Computed values

MgSnN2 in P3m1 was studied in r²SCAN, where its elastic constant C44 equals 53.83 GPa, its Poisson's ratio (Hill average) equals 0.288, its longitudinal speed of sound in a polycrystal equals 6.490 km/s, its transverse speed of sound in a polycrystal equals 3.541 km/s and its elastic Debye temperature equals 487.6 K. Within MACE-MPA-0 (machine-learned potential), Nb₃V in P4/mmm, tetragonal is found to have an elastic constant C44 of 1.61 GPa and a Poisson's ratio (Hill average) of 0.455.